{"formula": "InGeTaO6", "sg": "P-31c, trigonal", "xc": "r²SCAN", "energy above hull [meV/atom]": 75, "cohesive energy [eV/atom]": 5.76, "density [g/cm³]": 7.55, "formation energy with spin-orbit coupling [eV/atom]": -2.283}
{"formula": "Sr2Cu(PO4)2", "sg": "C2/m, monoclinic", "xc": "r2SCAN shifted to the HSE06 gap", "refractive index at 589 nm (at 11° from c)": 1.59, "refractive index at 589 nm (at 28° from a)": 1.66, "refractive index at 589 nm (along b)": 1.69}
{"formula": "Ni3Te2", "sg": "P21/m, monoclinic", "xc": "r²SCAN", "elastic constant (C46) [GPa]": -2.8}
{"formula": "Sr3Zn4Ge4", "sg": "Immm, orthorhombic", "xc": "r²SCAN", "states at the Fermi level per eV per atom of its element (Sr 4d)": 0.41, "states at the Fermi level per eV per atom of its element (Zn 3d)": 0.009, "states at the Fermi level per eV per atom of its element (Ge 4s)": 0.008, "states at the Fermi level per eV per atom of its element (Ge 4p)": 0.25}